Sr8CoFe7O24 (space group Pm-3m) | r²SCAN+U | average Bader charge of Sr: 1.63 e | average Bader charge of Co: 1.77 e | average Bader charge of Fe: 1.97 e | average Bader charge of O: -1.19 e
La3Ag4Ga2 (space group C2/m) | r2SCAN | average Bader charge of La: 1.48 e | average Bader charge of Ag: -0.81 e | average Bader charge of Ga: -0.60 e
Sn3Te2S (space group Immm) | r²SCAN+rVV10 | average Bader charge of Sn: 0.80 e | average Bader charge of Te: -0.69 e | average Bader charge of S: -1.02 e
Mg6IrZn (space group I4/mmm) | r2SCAN | average Bader charge of Mg: 0.90 e | average Bader charge of Ir: -4.10 e | average Bader charge of Zn: -1.27 e
K2Sc2P2O (space group I4/mmm) | r2SCAN | average Bader charge of K: 0.76 e | average Bader charge of Sc: 1.79 e | average Bader charge of P: -1.82 e | average Bader charge of O: -1.44 e
Ce2Co15Ga2 (space group R-3m) | r2SCAN | average Bader charge of Ce: 1.41 e | average Bader charge of Co: -0.21 e | average Bader charge of Ga: 0.14 e
Ba5LaPt4 (space group C2/m) | r2SCAN | average Bader charge of Ba: 0.95 e | average Bader charge of La: 1.60 e | average Bader charge of Pt: -1.59 e
TlCa2ScBr8 (space group P2/m) | r²SCAN+rVV10 | average Bader charge of Tl: 0.69 e | average Bader charge of Ca: 1.58 e | average Bader charge of Sc: 1.94 e | average Bader charge of Br: -0.72 e
La2Pt5Zn3 (space group Ibam) | r2SCAN | average Bader charge of La: 1.71 e | average Bader charge of Pt: -0.93 e | average Bader charge of Zn: 0.41 e
Ra2AmOsO6 (space group Fm-3m) | r2SCAN | average Bader charge of Ra: 1.61 e | average Bader charge of Am: 2.08 e | average Bader charge of Os: 2.25 e | average Bader charge of O: -1.26 e
Sr2Pd3Bi2 (space group C2/m) | r²SCAN+rVV10 | average Bader charge of Sr: 1.35 e | average Bader charge of Pd: -0.66 e | average Bader charge of Bi: -0.36 e
LaAg3Au (space group P21/m) | r2SCAN | average Bader charge of La: 1.60 e | average Bader charge of Ag: -0.23 e | average Bader charge of Au: -0.90 e